DFT results

A slab model of the (001) surface of ScIrAl$_2$ (thickness: approx. 14 Å, indexing: ordered cell, substitution: Si for outermost Al) was studied in hybrid DFT (HSE06), where its theoretical bandgap equals 0.0 eV. SrSnF$_6$ (space group P312) was studied in DFT (r2SCAN), where its atomic volume equals 17 Å³/atom.